HSEsol run on hexagonal Ti3Sn(10-10) surface, film 10.1 angstroms in thickness (remark: doubtful: it includes the strain energy of another functional's geometry) finished: surface energy σ = 1.90 J m⁻²
DFT (r2SCAN) run on Hf3Pt2NiAl3 (P-62m) finished: mean atomic volume = 16.8 Å³ per atom
MACE-MPA-0 (machine-learned potential) run on AlGaTiO5 (Cmc2_1, no. 36) finished: polycrystalline transverse sound velocity = 4.106 km s⁻¹, θD from the mean sound velocity = 614.2 K
DFT (r2SCAN) run on Tc2P3(100) surface (C2/m, no. 12), film 5.1 angstroms in thickness finished: surface energy σ = 1.12 J m⁻²
DFT (PBEsol) run on Ta5Ru6Ni(001) surface (Immm, no. 71), film 6.4 angstroms in thickness (remark: doubtful) finished: average DOS within approximately ±0.2 eV of the Fermi level = 0.917 states/eV per atom
r2SCAN+rVV10 run on Pd2In(001) surface (Pnma, no. 62), film 4.1 angstroms in thickness finished: average DOS within approximately ±0.2 eV of the Fermi level = 0.510 states/eV per atom
hybrid DFT (HSE06) run on Zr3HfTi2GeSi2 (Amm2, no. 38) (remark: doubtful: it includes the strain energy of another functional's geometry) finished: ΔE_mix vs. P-62m Zr3Ti3GeSi2 and P-62m Zr3Hf3GeSi2 = 7.583 meV/atom
OFR2 run on ordered Ta0.5Nb0.5Mo (Cmm2, no. 35) finished: average DOS within approximately ±0.2 eV of the Fermi level = 0.706 states/eV per atom, average Fermi velocity = 5.732 10⁵ m/s